First-principles data

| compound | space group | theory | remark | result |
|---|---|---|---|---|
| monoclinic HfCr5P3 | #11 | r2SCAN | - | bulk modulus 121 GPa |
| Nb2Si | P-62m | r2SCAN | - | plasma frequency 2.90 eV; rms Fermi velocity 2.27 ×10⁵ m/s; resistivity times mean free path 15.1 ×10⁻¹⁶ Ω m²; lowest plasma frequency 2.36 eV; highest plasma frequency 3.76 eV; resistivity times mean free path along best axis 9.39 ×10⁻¹⁶ Ω m² |
| monoclinic C7H6AuCl3N2 | #9 | r2SCAN+rVV10 shifted to the HSE06 gap | - | onset of direct absorption at 1 per μm 2.84 eV; theoretical onset above band gap 0.23 eV; onset of direct absorption at 10 per μm 2.87 eV; direct absorption at 589 nm 0.00 per μm; efficiency of an ideal solar cell 0.5 μm thick by direct absorption 5.9 % |
| tetragonal Ag5Zn | #123 | r2SCAN | - | elastic constant (C11) 150 GPa; elastic constant (C12) 68.7 GPa; elastic constant (C13) 97.4 GPa; elastic constant (C33) 118 GPa; elastic constant (C44) 49.0 GPa; elastic constant (C66) 19.7 GPa |
| monoclinic ordered Cs0.5K0.5FeS2 | #5 | r2SCAN | - | mean field temperature 1980 K; Curie Weiss temperature -2280 K; magnon bandwidth 233 meV |
| orthorhombic La4P3Se | #65 | r2SCAN+rVV10 | - | bulk modulus 79 GPa |
| orthorhombic ordered RbGa0.5Al0.5Te2 | #70 | r2SCAN+rVV10 | - | mean Bader basin volume (Rb) 32.0 Å³; mean Bader basin volume (Ga) 17.4 Å³; mean Bader basin volume (Al) 7.9 Å³; mean Bader basin volume (Te) 53.5 Å³ |
| high-pressure hexagonal lithium carbonate | - | r2SCAN + spin-orbit coupling | - | valence spin splitting 0.00 meV; valence spin splitting coefficient α 0.00 eV Å; conduction spin splitting 0.00 meV; conduction spin splitting coefficient α 0.00 eV Å |
| tetragonal ZrFeRu2C | #123 | r2SCAN | - | permittivity at 633 nm (ε1) 19; permittivity at 633 nm (ε2) 27 |
| monoclinic TiV2S4 | #12 | r2SCAN | - | volume 17.1 Å³/atom |
| cubic Sr6Si2NF | #225 | r2SCAN+rVV10 | - | energy above hull 20 meV/atom; cohesive energy 3.83 eV/atom; density 3.90 g/cm³ |
| Sc5Pt6Al | Immm | r2SCAN | - | reflectance (450 nm) 23 %; reflectance (550 nm) 50 %; reflectance (633 nm) 65 %; reflectance (650 nm) 68 % |
| orthorhombic Sc5MgAl6 | #71 | r2SCAN | - | colour CIELAB (L*) 81; colour CIELAB (a*) 0.00; colour CIELAB (b*) 1; colour CIELAB (C*) 1 |
| monoclinic Sr2MgBr6 | #14 | r2SCAN + spin-orbit coupling | - | valence spin splitting 0.00 meV; valence spin splitting coefficient α 0.00 eV Å; conduction spin splitting 0.00 meV; conduction spin splitting coefficient α 0.00 eV Å |
| LaPdGaN | P4/nmm | r2SCAN | - | nearest neighbours (Ga–N) 1.95 Å; nearest neighbours (La–N) 2.36 Å; nearest neighbours (Pd–Ga) 2.49 Å |
| triclinic C28H24O4 | #2 | r2SCAN+rVV10 | - | nearest neighbours (C–H) 1.08 Å; nearest neighbours (C–O) 1.23 Å; nearest neighbours (C–C) 1.37 Å |
| monoclinic Mn3Cl7F | #8 | r2SCAN+U+rVV10 | - | states at the Fermi level per eV per atom of its element (Mn 3d) 0.081; states at the Fermi level per eV per atom of its element (Cl 3p) 0.062; states at the Fermi level per eV per atom of its element (F 2p) 0.002 |
| monoclinic K2LiCuCl6 | #14 | r2SCAN+rVV10 | - | theoretical band gap 0.59 eV |
| tetragonal Y2ScMg | #123 | r2SCAN | - | absorption of a small sphere in water (400 to 700 nm) 21 μm²/μm³; absorption of a small sphere in water (700 to 1350 nm) 7.8 μm²/μm³ |
| cubic Rh7Pd | #225 | r2SCAN | - | unscreened plasma energy of free electrons 8.11 eV; lowest plasmon 8.87 eV; plasmonic quality −ε1/ε2 at 633 nm 1.3; sunlight absorbed by an opaque piece 16 %; daylight through a 10 nm film 11 %; mean interband ε2 from 800 to 2500 nm 69 |
| orthorhombic Hf2ZrIr | #63 | r2SCAN | - | volume 20.8 Å³/atom |
| tetragonal K2HgSnTe4 | #121 | r2SCAN+rVV10 | - | electron effective mass 0.26 m_e |
| hexagonal Pt2Ta9S6 | #189 | r2SCAN | metallic, and in good metals electrons carry most of the heat | bulk over shear modulus 2.66; longitudinal sound speed 4.31 km/s; transverse sound speed 2.16 km/s; mean sound speed 2.42 km/s; Debye temperature 271 K; minimum lattice thermal conductivity 0.68 W/(m K) |
| CrPdPt4 | Pmmm | r2SCAN | - | resistivity times mean free path along worst axis 11.3 ×10⁻¹⁶ Ω m² |
| TiRhGa | P-62m | r2SCAN | - | plasma frequency 1.68 eV; rms Fermi velocity 2.41 ×10⁵ m/s; resistivity times mean free path 48.5 ×10⁻¹⁶ Ω m²; lowest plasma frequency 1.65 eV; highest plasma frequency 1.73 eV; resistivity times mean free path along best axis 46.4 ×10⁻¹⁶ Ω m² |
| orthorhombic Pt2PdSi | #63 | r2SCAN | - | states at the Fermi level 0.41 per eV per atom |
| trigonal Mn2Ni4Zn3 | #164 | r2SCAN | - | site moments (Mn) 3.62 μB |
| orthorhombic Pr5Ni6In11 | #65 | r2SCAN | - | electrons per atom (filled shells, In 5p) 2.2; band centre from the Fermi level (filled shells, In 5p) -2.94 eV |
| La3Pd2Cu4 | C2/m | r2SCAN | - | formation energy -0.45 eV/atom |
| Tl3YSb2S6 | C2/m | r2SCAN+rVV10 | - | electron mass (along [10−1]) 0.14 m_e; electron mass (at 7° from [101]) 0.35 m_e; electron mass (along b) 0.37 m_e |
| tetragonal Y5Bi4P | #87 | HSE06 | - | theoretical band gap with spin-orbit coupling 0.00 eV |
| triclinic C10H8O2 | #2 | r2SCAN+rVV10 | - | electrons per atom (filled shells, C 2p) 2.7; band centre from the valence band top (filled shells, C 2p) -4.75 eV; electrons per atom (filled shells, H 1s) 0.7; band centre from the valence band top (filled shells, H 1s) -5.79 eV; electrons per atom (filled shells, O 2p) 4.6; band centre from the valence band top (filled shells, O 2p) -3.81 eV |